Task: estimate the optB86b-vdW result for monoclinic InAu5Ag (Cm) (remark: doubtful: it includes the strain energy of another functional's geometry).
Answer: mixing enthalpy with respect to C2/m Ag6In and C2/m Au6In -28.38 meV atom⁻¹